DFT results

## orthorhombic ordered Ge₀.₅Si₀.₅O₂ in Cmmm, (100) plane strained biaxially by +0.5%
PBE results
remark: without LO-TO splitting
highest zone-center phonon: 836 cm⁻¹

## ZnIn in Pmma, on the lattice of MgZn
PBE results
remark: without LO-TO splitting
highest zone-center phonon: 186 cm⁻¹